DFT results

hexagonal Er$_{3}$CuSnS$_{7}$ in P6$_{3}$, #173, substitutional vanadium impurity at the Sn site, in the growth that favours it most by r²SCAN with HSE06 band edges => formation energy E$_{f}$ of the defect with charge +1 for a Fermi level at the top of the valence band 0.35 eV, formation energy E$_{f}$ of the defect with charge 0 for a Fermi level at the top of the valence band 1.22 eV, formation energy E$_{f}$ of the defect with charge -1 for a Fermi level at the top of the valence band 2.44 eV, formation energy E$_{f}$ of the defect with charge -2 for a Fermi level at the top of the valence band 4.99 eV, formation energy E$_{f}$ of the defect with charge -3 for a Fermi level at the top of the valence band 6.97 eV
triclinic C$_{28}$H$_{20}$Br$_{2}$HgN$_{8}$O$_{2}$ in P$\bar{1}$, #2, Br vacancy (VBr), in equilibrium with the phases into which the crystal would decompose by r²SCAN+rVV10 with HSE06 band edges (remark: further charges may be stable) => formation energy E$_{f}$ of the defect with charge +1 for a Fermi level at the top of the valence band -0.86 eV, formation energy E$_{f}$ of the defect with charge 0 for a Fermi level at the top of the valence band 0.49 eV, formation energy E$_{f}$ of the defect with charge -1 for a Fermi level at the top of the valence band 1.65 eV
monoclinic AgGeSiP$_{3}$ in Cm, #8, Ge vacancy (VGe), in the growth that favours it most by r²SCAN with HSE06 band edges (remark: further charges may be stable) => formation energy E$_{f}$ of the defect with charge 0 for a Fermi level at the top of the valence band 1.08 eV, formation energy E$_{f}$ of the defect with charge -1 for a Fermi level at the top of the valence band 1.19 eV, formation energy E$_{f}$ of the defect with charge -2 for a Fermi level at the top of the valence band 1.37 eV, formation energy E$_{f}$ of the defect with charge -3 for a Fermi level at the top of the valence band 1.85 eV, formation energy E$_{f}$ of the defect with charge -4 for a Fermi level at the top of the valence band 2.75 eV
cubic Cd$_{7}$ZnTe$_{8}$ in F$\bar{4}$3m, #216, substitutional Al impurity at the Zn site (AlZn), in the growth that favours it most by r²SCAN+rVV10 with HSE06 band edges => formation energy E$_{f}$ of the defect with charge +1 for a Fermi level at the top of the valence band -0.90 eV, formation energy E$_{f}$ of the defect with charge 0 for a Fermi level at the top of the valence band 0.69 eV
orthorhombic Ca$_{5}$Ga$_{6}$O$_{14}$ in Cmc2$_{1}$, #36, substitutional Mg impurity at the Ga site (MgGa), site 8b at 0.24 0.1 0.27, in the growth that favours it most by r²SCAN with HSE06 band edges => formation energy E$_{f}$ of the defect with charge +2 for a Fermi level at the top of the valence band 1.69 eV, formation energy E$_{f}$ of the defect with charge 0 for a Fermi level at the top of the valence band 1.72 eV, formation energy E$_{f}$ of the defect with charge -1 for a Fermi level at the top of the valence band 3.23 eV
Sr5Ga6O14 in P21/c, Ga vacancy, site 4e at 0.39 0.06 0.21, in the growth that favours it most by r²SCAN with HSE06 band edges (remark: further charges may be stable) => formation energy E$_{f}$ of the defect with charge -3 for a Fermi level at the top of the valence band 10.59 eV
orthorhombic BaCuScTe$_{2}$Se in Cmcm, #63, substitutional Zr impurity at the Sc site (ZrSc), in the growth that favours it most by r²SCAN+rVV10 with HSE06 band edges (remark: further charges may be stable) => formation energy E$_{f}$ of the defect with charge +1 for a Fermi level at the top of the valence band -0.20 eV, formation energy E$_{f}$ of the defect with charge 0 for a Fermi level at the top of the valence band 0.57 eV, formation energy E$_{f}$ of the defect with charge -1 for a Fermi level at the top of the valence band 2.05 eV
triclinic ZnTaO$_{3}$F in P$\bar{1}$, #2, substitutional Eu impurity at the Zn site (EuZn), in the growth that favours it most by r²SCAN with HSE06 band edges => formation energy E$_{f}$ of the defect with charge +2 for a Fermi level at the top of the valence band -2.77 eV, formation energy E$_{f}$ of the defect with charge +1 for a Fermi level at the top of the valence band -1.92 eV, formation energy E$_{f}$ of the defect with charge 0 for a Fermi level at the top of the valence band 1.80 eV
tetragonal MgCdSe$_{2}$ in P$\bar{4}$m2, #115, Se vacancy (VSe), in the growth that favours it most by r²SCAN+rVV10 with HSE06 band edges (remark: further charges may be stable) => formation energy E$_{f}$ of the defect with charge +2 for a Fermi level at the top of the valence band -0.52 eV, formation energy E$_{f}$ of the defect with charge +1 for a Fermi level at the top of the valence band 1.10 eV, formation energy E$_{f}$ of the defect with charge 0 for a Fermi level at the top of the valence band 1.94 eV
orthorhombic Sr$_{3}$TeS$_{2}$ in Immm, #71, S vacancy (VS), in the growth that favours it most by r²SCAN+rVV10 with HSE06 band edges (remark: further charges may be stable) => formation energy E$_{f}$ of the defect with charge +2 for a Fermi level at the top of the valence band -2.89 eV, formation energy E$_{f}$ of the defect with charge +1 for a Fermi level at the top of the valence band -1.87 eV, formation energy E$_{f}$ of the defect with charge 0 for a Fermi level at the top of the valence band 0.35 eV
orthorhombic SrSc$_{2}$S$_{4}$ in Pnma, #62, H at an interstitial site (H$_\text{i}$), in the growth that favours it most by r²SCAN with HSE06 band edges => formation energy E$_{f}$ of the defect with charge +1 for a Fermi level at the top of the valence band 0.23 eV, formation energy E$_{f}$ of the defect with charge -1 for a Fermi level at the top of the valence band 3.99 eV
tetradymite-type Bi$_{2}$TeSe$_{2}$, substitutional N impurity at the Te site (NTe), in the growth that favours it most by r²SCAN+rVV10 with HSE06 band edges => formation energy E$_{f}$ of the defect with charge +1 for a Fermi level at the top of the valence band 3.58 eV, formation energy E$_{f}$ of the defect with charge -1 for a Fermi level at the top of the valence band 3.85 eV